Simulation summary

compound & case & method & remark & thermodynamic charge-state transition energy (0/-1) from the top of the germanium valence band [eV] \\
\hline
an O dangling bond (backed by one Ge) near the interface of GeO2 on Ge(001) (model 2) & 4.3 Å into the amorphous GeO2 from interface 2 & hybrid DFT (HSE06) & one site in one model; one charge is only metastable; this method missed its lab check & -1.03 \\